Q: What does r²SCAN give for interstitial H near the interfaces of the HfO2/SiO2/Si(110) structure (1.2 Å into the Si from interface 1, the upper (110) face of Si against SiO2, bonded to 1 O at charge +1, bonded to 1 Si at charge -1) (remark: one site in one model; its depth differs with its charge; the same calculation in HSE06 missed its lab check)?
A: The Fermi energy relative to the Si VBM at which charge states +1 and -1 are equally stable is 0.68 eV.

Task: estimate the r²SCAN result for a missing O atom near the Si(001) interface with nitrided SiO2 (2.7 Å deep in the a-SiO2 layer measured from interface 1, bonded to 2 Si) (remark: one site in one model; one charge is only metastable; the same calculation in HSE06 missed its lab check).
Answer: Fermi energy relative to the Si VBM at which charge states +2 and +1 are equally stable -1.36 eV, Fermi energy relative to the Si VBM at which charge states +2 and 0 are equally stable -1.59 eV and Fermi energy relative to the Si VBM at which charge states +1 and 0 are equally stable -1.83 eV